Computed values

compound  symmetry  case  functional  remark  result
Zr₅SiN₈  R3̄m  -  MACE-MPA-0+D3(BJ) (machine-learned potential)  -  volume 12.6 Å³/atom
TiNb₄N₅  I4/mmm  +1% (100) biaxial strain, out-of-plane dimension fixed  GGA-PBE  doubtful  density of states within about 0.2 eV of the Fermi level 0.471 states/eV per atom
ZrHfO₄  Pc  +1.5% (100) biaxial strain, out-of-plane dimension fixed  GGA-PBE  -  hole mass (harmonic mean over directions) 2.041 m_e; energy relative to the unstrained cell 5.974 meV/atom; mean in-plane stress, positive in tension 5.576 GPa
SnPbS₂  -  2D slab, ε_biax = +0.75% in plane  RPBE  doubtful  electron affinity 3.31 eV